Simulation summary

hybrid DFT (HSE06) predicts that triclinic Bi2AsS2 in No. 2 has a calculated E_gap of 1.0 eV.
GW (G0W0 from HSE06) gives orthorhombic Ga5P3Te3 in No. 25 (start: HSE06) a calculated E_gap of 0.7 eV.
an optimally tuned hybrid with spin-orbit coupling gives rhombohedral NaLuTe2 in No. 166 a calculated E_gap of 2.0 eV.
hybrid DFT (HSE06) gives monoclinic Y15Ge16VO56 in No. 8 a calculated E_gap of 3.8 eV.
r2SCAN+rVV10 gives monoclinic Au3In20VSe32 in No. 8 a calculated E_gap of 0.0 eV.
r2SCANh gives ZrTi3In2N2 in P3m1 a calculated E_gap of 0.0 eV.
G0W0 with spin-orbit coupling predicts that orthorhombic In3VO7 in No. 63 has a calculated E_gap of 2.7 eV.
DD-r2SCANH with spin-orbit coupling gives rhombohedral Ba4ZrO6 in No. 167 a calculated E_gap of 5.5 eV.